Calculated properties

formula & case & functional & remark & gallium-71 quadrupolar coupling C_Q [MHz] \\
\hline
InGaZnO$_{4}$ (amorphous, low density, 5.53 g/cm³) & Ga atom (bonded to 4 O at 1.82 to 1.86 Å), defect-free, quenched sample 2 & HSE06 on r2SCAN geometries & such values missed their lab check; a learned potential made the glass; the sign means little, as η is near 1 & -13.1 \\